α-cristobalite SiO2(101) surface with 4.9 single silanol groups per nm², band of the rock of CH3 bonded to Si (mixed with the antisymmetric Si-C stretch of CH3 bonded to Si; the 3rd highest in wavenumber of 3 such; one mode per cell) at the reacting site before the step O-SiMe3* + BCl3 → O-BCl2* + SiMe3Cl (earlier: SiMe3(NMe2) binds at O-H and loses NMe2 as HNMe2), simulation cell of 1.6 nm² | r2SCAN+rVV10 (remark: such values missed their lab check in r2SCAN+rVV10) | harmonic wavenumber: 694 1/cm | harmonic freq. (deuterated, H → D): 558 1/cm
diamond (carbon), complex of a substitutional Sn impurity and a native C interstitial (Sn(C)–C(i)), charge +1, Cs symmetry, local vibrational mode: the 2nd highest of 4 found about its light atoms | RPBE at r2SCAN's lattice (remark: the defect has a further local mode, which wasn't calculated) | harmonic wavenumber: 1676 1/cm